DFT results

r2SCAN meta-GGA run on OsPr₂NaO₆ [P2₁/c, #14] finished: principal EFG component V_zz at the Os site = 3.95 ×10²¹ V/m², asymmetry parameter of the electric field gradient at Os = 0.30
r²SCAN+rVV10 run on scandium digermanide (010) (Cmcm) on top of copper tantalum sulfide (100) (P4̄3m) (remark: this method failed a lab check: work of separation) finished: ideal work of separation = 1.09 J/m2